Compound  Space group  Functional  Remark  Result
CaCdF₄  Cmmm  GGA-PBEsol  doubtful  lowest ω_opt(Γ) (< 0 if imaginary) 30.38 1/cm
In4GaP3Sb2  R3m  PET-MAD-S 1.6 (machine-learned potential)  -  lowest ω_opt(Γ) (< 0 if imaginary) 29.93 1/cm
CuAl5  P-3m1  r²SCAN  -  lowest ω_opt(Γ) (< 0 if imaginary) 24.73 1/cm
PdNi  P6̄m2  GGA-PBEsol  -  lowest ω_opt(Γ) (< 0 if imaginary) 123.7 1/cm
WNb₃O₈  C2/m  PET-OMat-S (machine-learned potential)  -  lowest ω_opt(Γ) (< 0 if imaginary) -136.4 1/cm
BaSrRu2O6  Amm2  MACE-MPA-0 (machine-learned potential)  -  lowest ω_opt(Γ) (< 0 if imaginary) 79.99 1/cm
Be3ZnO4  Amm2  MACE-MPA-0 (machine-learned potential)  -  lowest ω_opt(Γ) (< 0 if imaginary) 106.1 1/cm
ZnSrNF  P4/nmm  GGA-PBEsol  -  lowest ω_opt(Γ) (< 0 if imaginary) 45.98 1/cm; average electronic part of the relative permittivity 5.542; static refractive index n(0) averaged over directions 2.354